Task: estimate the HSE06 hybrid DFT result for the (001) surface of rubidium permanganate (RbMnO₄) (Pnma) (7.6 Å thick film).
Answer: computed bandgap energy 3.70 eV